{"formula": "AlNi", "sg": "Pm-3m, no. 221", "case": "interstitial sulfur atom, most stable configuration, S chemical potential from H2S (reactant) and H2 (product)", "xc": "PBEsol on rescaled r2SCAN geometries", "remark": "not checked against measurements", "solution energy without ZPE correction [eV]": 3.92, "energy of dissolution (r2SCAN ZPVE included) [eV]": 3.86}
{"formula": "RhSi", "sg": "Pnma", "case": "B trapped at a vacancy of Rh, B next to 3 Si and 2 Rh, including the vacancy's formation, B taken from B2H6 with release of H2, removed Rh referred to the pure element", "xc": "r2SCAN+rVV10 on rescaled r2SCAN geometries", "remark": "not checked against measurements", "solution energy without ZPE correction [eV]": 3.88, "energy of dissolution (r2SCAN ZPVE included) [eV]": 3.53}
{"formula": "Al3Ti", "sg": "I4/mmm, no. 139", "case": "substitutional zinc on the titanium site", "xc": "r²SCAN", "remark": "not checked against measurements", "E_sol(Zn), μ_Zn = E_bulk(Zn), μ_Ti = E_bulk(Ti) [eV]": 2.53}
{"formula": "single Rb impurity atom in fluorosilicate glass (FSG) (SiOF) with 7% F", "case": "net charge +1, Fermi energy at midgap, cell average over ground-state sites", "xc": "r²SCAN", "remark": "not checked against measurements; the glass is a bond-switching model", "incorporation energy with respect to bulk Rb [eV]": -2.66, "E_sol (ref. free Rb atom) [eV]": -3.40}